Calculated properties

ordered Sn0.75Ge0.25S0.75Se1.25 [P3m1], neutral Se-site vacancy (site 3 of 5), relative to the pure elements, supercell of 48 atoms by rVV10 => formation enthalpy 0.92 eV
ordered In0.75Ga0.125Al0.125N [Pm], neutral native N interstitial, relative to the pure elements, supercell of 32 atoms by r2SCAN => formation enthalpy 2.55 eV
Ba3CaTe4 [P2/c], neutral Ba vacancy (site 2 of 3), 32-atom cell, from the pure elements by r2SCAN+D4 (remark: doubtful: it includes the strain energy of another functional's geometry) => formation enthalpy 6.66 eV
CdCl6Na2Sn [R3], neutral Cu interstitial defect, relative to the pure elements, supercell of 30 atoms by MACE-MPA-0+D3(BJ) (machine-learned potential) => formation enthalpy 1.60 eV
In2Sr2Zn [C2/m], neutral Sr-site vacancy (8-fold site), relative to the pure elements, supercell of 30 atoms by MACE-MPA-0 (machine-learned potential) => formation enthalpy 1.88 eV
S4TaW [P-6m2], neutral S-site vacancy (next to 3 W), relative to the pure elements, supercell of 24 atoms by r2SCAN+D3(BJ) => formation enthalpy 3.89 eV
MoNb2Se6 [P-1], neutral Nb-on-Mo antisite defect, relative to the pure elements, supercell of 36 atoms by HSE06+D3(BJ) (remark: doubtful: it includes the strain energy of another functional's geometry) => formation enthalpy -1.07 eV
Hf5ZrN5 [C2/m], neutral Hf vacancy (site 3 of 3), 33-atom cell, from the pure elements by HSE06 (remark: doubtful: it includes the strain energy of another functional's geometry) => formation enthalpy 2.84 eV